DFT results

Formula	Case	Theory	Remark	Quadrupole coupling eQVzz/h of ⁷⁵As [MHz]	Net spin on the atom (in its Voronoi cell) [electrons]
ZB GaAs	complex formed by a Si dopant on an As site and the Ga vacancy (Si(As)–V(Ga)), charge -1, spin 1/2, about Cs symmetry, nucleus: As with 4 Ga at 2.45 to 2.47 Å, 3.99 Å from the atom with the most spin, mean of 2 alike	PBEsol on HSE06 geometries	this charge is never the stable one; not a gapped ground state in this method	6.94	0.028